{"formula": "AlBa2Ge4Mg3", "sg": "P-4m2", "xc": "DFT (PBEsol)", "density of states within about 0.4 eV of the Fermi level [states/eV per atom]": 0.196}
{"formula": "Fe5Si3", "sg": "P6_3/mcm", "case": "substitutional indium impurity at the iron site (In_Fe) (15-fold site), 1 in 20", "xc": "SCAN+rVV10", "density of states within about 0.4 eV of the Fermi level [states/eV per atom]": 0.586, "spin polarisation near the Fermi level [%]": -53.77, "largest spin moment on one atom [μB]": 2.308}
{"formula": "Mo3Co", "sg": "Pm-3n", "case": "Ni substituting for Co, 1 in 8", "xc": "DFT-LDA", "density of states within about 0.4 eV of the Fermi level [states/eV per atom]": 1.223, "spin polarisation near the Fermi level [%]": -8.05, "net spin moment of the cell [μB]": 5.718, "largest spin moment on one atom [μB]": 0.605}
{"formula": "NbPtRhZn", "sg": "I-4m2", "case": "neutral interstitial hydrogen atom (H_i), 32-atom cell", "xc": "WC", "density of states within about 0.4 eV of the Fermi level [states/eV per atom]": 0.519}
{"formula": "Al7Ni", "sg": "Fm-3m", "xc": "HSE12s", "density of states within about 0.4 eV of the Fermi level [states/eV per atom]": 0.357}
{"formula": "Sr4Ti4O11", "sg": "Pmm2", "case": "neutral Sr vacancy (site 1 of 4), 38-atom cell", "xc": "HSE06 hybrid DFT", "density of states within about 0.4 eV of the Fermi level [states/eV per atom]": 0.040, "spin polarisation near the Fermi level [%]": 44.12, "net spin moment of the cell [μB]": 2, "largest spin moment on one atom [μB]": 0.135}
{"formula": "LaPt4", "sg": "I4/mmm", "xc": "vdW-DF", "density of states within about 0.4 eV of the Fermi level [states/eV per atom]": 1.164}
{"formula": "AuInPd2", "sg": "P4/mmm", "case": "neutral interstitial hydrogen atom (H_i), 32-atom cell", "xc": "rev-vdW-DF2", "density of states within about 0.4 eV of the Fermi level [states/eV per atom]": 0.199}
{"formula": "Fe6Co5NiPt2", "sg": "Amm2", "xc": "r2SCAN meta-GGA", "density of states within about 0.4 eV of the Fermi level [states/eV per atom]": 0.659, "spin polarisation near the Fermi level [%]": -60.54, "largest spin moment on one atom [μB]": 3.131, "energy of mixing from Fe3Co3Pt and Fe3Ni3Pt in the I4mm structure [meV/atom]": 15.15}
{"formula": "Ag5O6Pb2", "sg": "P-31m", "case": "substitutional aluminum impurity at the lead site (Al_Pb), 1 in 4", "xc": "DFT (PBEsol)", "density of states within about 0.4 eV of the Fermi level [states/eV per atom]": 0.078}
{"formula": "PdNi5Se8", "sg": "I-4m2", "case": "neutral Se interstitial, 28-atom cell", "xc": "r2SCAN meta-GGA", "density of states within about 0.4 eV of the Fermi level [states/eV per atom]": 0.545}
{"formula": "Al3Ir", "sg": "Pnma", "case": "substitutional indium impurity at the aluminum site (In_Al) (site 1 of 2), 1 in 24", "xc": "WC", "density of states within about 0.4 eV of the Fermi level [states/eV per atom]": 0.275}
{"formula": "IrPt5Pd4Si5", "sg": "C2", "case": "middle pair", "xc": "OFR2", "density of states within about 0.4 eV of the Fermi level [states/eV per atom]": 0.339}
{"formula": "Al3Au2Hf2IrZr", "sg": "Amm2", "case": "neutral missing zirconium atom (V_Zr), 36-atom cell", "xc": "r2SCAN meta-GGA", "density of states within about 0.4 eV of the Fermi level [states/eV per atom]": 0.518}
{"formula": "ordered GaP0.5As0.5", "sg": "P-1", "xc": "HISS+SOC", "density of states within about 0.4 eV of the Fermi level [states/eV per atom]": 0.284}
{"formula": "Ag5AsZn", "sg": "P4/mmm", "xc": "DFT (PBEsol)", "remark": "doubtful: it relaxed to a cell whose proportions differ from the given one's by over 8%", "density of states within about 0.4 eV of the Fermi level [states/eV per atom]": 0.340}
{"formula": "Bi5Sr8Zn", "sg": "I-4", "case": "neutral missing bismuth atom (V_Bi) (site 1 of 2), 28-atom cell", "xc": "r2SCAN meta-GGA", "density of states within about 0.4 eV of the Fermi level [states/eV per atom]": 0.517}
{"formula": "Al3SiSr", "sg": "I4mm", "xc": "MGGAC", "density of states within about 0.4 eV of the Fermi level [states/eV per atom]": 0.299}
{"formula": "NiAs-type IrSn", "case": "substitutional antimony impurity at the iridium site (Sb_Ir), 16.7% Sb", "xc": "r2SCAN meta-GGA", "density of states within about 0.4 eV of the Fermi level [states/eV per atom]": 0.458}
{"formula": "Ag2Cu3", "sg": "P4_2/m", "case": "neutral missing silver atom (V_Ag), 30-atom cell", "xc": "HSE12", "density of states within about 0.4 eV of the Fermi level [states/eV per atom]": 0.224}
{"formula": "L12 NbRu3", "case": "substitutional germanium impurity at the niobium site (Ge_Nb), 12.5% Ge", "xc": "r²SCAN+rVV10", "density of states within about 0.4 eV of the Fermi level [states/eV per atom]": 1.039}
{"formula": "Sc3C2Sb", "sg": "P63/mmc", "case": "neutral Sb-on-Sc antisite (3-fold site), 36-atom cell", "xc": "r2SCAN meta-GGA", "density of states within about 0.4 eV of the Fermi level [states/eV per atom]": 0.380}
{"formula": "IrMg4RhSn2", "sg": "P-6m2", "case": "neutral rhodium-on-magnesium antisite (Rh_Mg) (next to 1 Ir, 4 Mg, 3 Rh and 3 Sn), 32-atom cell", "xc": "HSE03", "density of states within about 0.4 eV of the Fermi level [states/eV per atom]": 0.368}
{"formula": "TiW4CN4", "sg": "Amm2", "case": "neutral N vacancy (site 4 of 4), 50-atom cell", "xc": "BEEF-vdW", "density of states within about 0.4 eV of the Fermi level [states/eV per atom]": 0.398}